{"compound": "WO(PO4)", "space_group": "C2/c", "method": "r2SCAN+U", "density-of-states mass of conduction electrons [mₑ]": 1.7, "effective conduction band density of states (300 K) [per cm³]": 5.4e+19, "energy distance to the next-lowest conduction band with the same spin orientation [eV]": 0.09, "effective hole mass [mₑ]": 5.1, "hole density-of-states effective mass [mₑ]": 8.4, "N_v at 300 K [per cm³]": 6.1e+20}
{"compound": "monoclinic O14 P4 Pb1 Pd1 Si1", "space_group": "#11", "method": "DFT (r2SCAN)", "density-of-states mass of conduction electrons [mₑ]": 13, "effective conduction band density of states (300 K) [per cm³]": 1.2e+21, "CB1–CB2 separation [eV]": 0.00, "effective hole mass [mₑ]": 4.6, "hole density-of-states effective mass [mₑ]": 7.0, "N_v at 300 K [per cm³]": 4.7e+20}
{"compound": "orthorhombic cesium potassium gallium bromide CsK2GaBr4", "space_group": "#63", "method": "r2SCAN+rVV10", "density-of-states mass of conduction electrons [mₑ]": 3.6, "effective conduction band density of states (300 K) [per cm³]": 1.7e+20, "CB1–CB2 separation [eV]": 0.00, "effective hole mass [mₑ]": 2.8, "hole density-of-states effective mass [mₑ]": 8.2, "N_v at 300 K [per cm³]": 5.9e+20}
{"compound": "hexagonal strontium cobalt nitride Sr3CoN3", "space_group": "#176", "method": "DFT (r2SCAN)", "density-of-states mass of conduction electrons [mₑ]": 0.60, "effective conduction band density of states (300 K) [per cm³]": 1.2e+19, "energy distance to the next-lowest conduction band with the same spin orientation [eV]": 0.60, "effective hole mass [mₑ]": 4.1, "hole density-of-states effective mass [mₑ]": 5.5, "N_v at 300 K [per cm³]": 3.3e+20}
{"compound": "monoclinic cesium thallium uranium selenide Cs3TlU2Se6", "space_group": "#12", "method": "r2SCAN+rVV10", "density-of-states mass of conduction electrons [mₑ]": 9.1, "effective conduction band density of states (300 K) [per cm³]": 6.9e+20, "energy distance to the next-lowest conduction band with the same spin orientation [eV]": 0.05, "effective hole mass [mₑ]": 3.1, "hole density-of-states effective mass [mₑ]": 3.5, "N_v at 300 K [per cm³]": 1.6e+20}
{"compound": "trigonal calcium cobalt neptunium oxide CaCoNpO6", "space_group": "#163", "method": "r2SCAN+U", "density-of-states mass of conduction electrons [mₑ]": 21, "effective conduction band density of states (300 K) [per cm³]": 2.3e+21, "CB1–CB2 separation [eV]": 0.00, "effective hole mass [mₑ]": 3.0, "hole density-of-states effective mass [mₑ]": 4.6, "N_v at 300 K [per cm³]": 2.4e+20}
{"compound": "rhombohedral silver niobium bromide AgNbBr6", "space_group": "#148", "method": "r2SCAN+rVV10", "density-of-states mass of conduction electrons [mₑ]": 3.3, "effective conduction band density of states (300 K) [per cm³]": 1.5e+20, "CB1–CB2 separation [eV]": 0.15, "effective hole mass [mₑ]": 2.0, "hole density-of-states effective mass [mₑ]": 5.3, "N_v at 300 K [per cm³]": 3e+20}
{"compound": "orthorhombic aluminum tin oxide Al2SnO5", "space_group": "#63", "method": "DFT (r2SCAN)", "density-of-states mass of conduction electrons [mₑ]": 0.41, "effective conduction band density of states (300 K) [per cm³]": 6.6e+18, "CB1–CB2 separation [eV]": 1.37, "effective hole mass [mₑ]": 2.7, "hole density-of-states effective mass [mₑ]": 9.8, "N_v at 300 K [per cm³]": 7.7e+20}